Calculated properties

MGGAC predicts that rhombohedral MgBaTe<sub>2</sub> (R-3m, #166) has an electron effective mass m* of 0.41 m0.

PET-OMAD-S (machine-learned potential) gives cubic AuCa<sub>2</sub>As (Fm-3m, #225) a V/N of 22.8 A^3/atom.

hybrid DFT (HSE06) predicts that orthorhombic tungsten diphosphide (sheared by +6.75% between the [010] and [100] axes) has a DOS within ~0.2 eV of E<sub>F</sub> of 0.136 states/eV per atom.

DFT (r2SCAN) predicts that CdCuOS (P4/nmm) (-0.75% biaxial strain in the (100) plane) has a c-axis length of 8.890 Å, a ρ of 5.793 g/cm³, an average nearest-neighbour interatomic distance of 2.306 Å, a smallest first-neighbour distance of copper of 1.926 Å, a largest Cu–ligand distance in the first coordination shell of 1.938 Å and a (100) out-of-plane strain of 0.520 %.